Calculated properties

According to r2SCAN on HSE06 geometries, gallium substituting for germanium in tetragonal germanium oxide (charge 0, spin 1/2, about Cs symmetry, nucleus: O with 2 Ge at 1.97 to 2.00 Å and 1 Ga at 2.06 Å, with the most spin) has a CQ(¹⁷O) of -3.02 MHz and an atomic spin population (Voronoi partitioning) of 0.461 electrons.